Calculations on TlPbVO5 (C2/c) with r2SCAN yield an electrons per atom (filled shells, Tl 6s) of 0.8, a band centre from the valence band top (filled shells, Tl 6s) of -5.17 eV, an electrons per atom (filled shells, Tl 6p) of 0.7, a band centre from the valence band top (filled shells, Tl 6p) of -3.19 eV, an electrons per atom (filled shells, Pb 6s) of 1.8 and a band centre from the valence band top (filled shells, Pb 6s) of -5.04 eV.